Simulation summary

Task: estimate the DFT (r2SCAN) result for a Sc5Hg2B8(001) slab [Immm].
Answer: specific surface energy 0.71 J/m²

Task: estimate the r2SCAN+U result for a neutral Mo-site vacancy in ScMoO3 [R3c] (Mo-rich).
Answer: formation energy 3.17 eV

Q: What does r2SCAN+U+rVV10 give for a Cu2PoO4(101) slab [I41/a] (remark: may be polar)?
A: The specific surface energy is 1.53 J/m².

Q: What does r2SCAN+rVV10 give for PbO2 [P63mc]?
A: The computed energy band gap is 0.34 eV.
Experimentally, PbO2 (β, P42/mnm) has an optical gap of 1.7 eV.

Q: What does r2SCANh give for Y8Al15TcN24 [P1]?
A: The computed energy band gap is 1.52 eV.

Q: What does DFT (r2SCAN) give for a Sr4Ru3O12(10-17) slab [R-3]?
A: The specific surface energy is 0.85 J/m².

Q: What does r2SCAN+rVV10 give for RbPt2IrSe6 [C2/m]?
A: The degree of elongation of the equilibrium particle shape is 1.19, the equilibrium crystal shape (ECS) flatness is 1.3, the surface area fraction of the dominant form on the equilibrium crystal shape is 22 %, the area-averaged γ of the equilibrium crystal shape (ECS) is 0.59 J/m², the 5 nm particle formation energy is -0.428 eV/atom and the equilibrium morphology sphericity is 0.91.

Q: What does hybrid DFT (HSE06) give for Ti7Sn16OsO48 [Cmmm] (remark: the magnetic order is undecided)?
A: The largest atomic magnetic moment is 1.03 μB and the magnetic polarization J is 0.03 T.

Task: estimate the a search for hops corrected in HSE06 (with a learned potential, which alone relaxed some or all structures) result for benitoite-type BaSi4O9 (ion: Cu, by: interstitial, directions: 1).
Answer: E_m (Cu_i, lowest-barrier path, HSE06) 1.33 eV

Q: What does r2SCAN+rVV10 give for a NiRhAs(112) slab [P4/nmm] (no spin)?
A: The E_vac − E_F is 4.78 eV.

Task: estimate the r2SCAN+U result for Na2CoTeO6 [R3].
Answer: largest atomic magnetic moment 0.97 μB, magnetic polarization J 0.00 T and energetic preference for ferromagnetism over the lowest-lying alternative ordering -1 meV per magnetic atom

Q: What does GW (G0W0 from r2SCAN) give for ThTe2 [Pnma] (start: r²SCAN)?
A: The computed energy band gap is 0.82 eV.

Q: What does DFT (r2SCAN) give for a CuBe3AlO5(10-10) slab [P63mc]?
A: The specific surface energy is 1.38 J/m².

Q: What does DFT (r2SCAN) give for a RuIr2Zn9(02-21) slab [R-3m]?
A: The E_vac − E_F is 4.67 eV.

Q: What does r2SCAN+rVV10 give for Ba3SrZrW3O6N6 [Cc]?
A: The bulk modulus K is 134 GPa.

Q: What does hybrid DFT (HSE06) give for CuInTiS4 [Imma]?
A: The computed direct gap E_g^dir is 0.58 eV and the computed energy gap including spin-orbit interaction is 0.58 eV.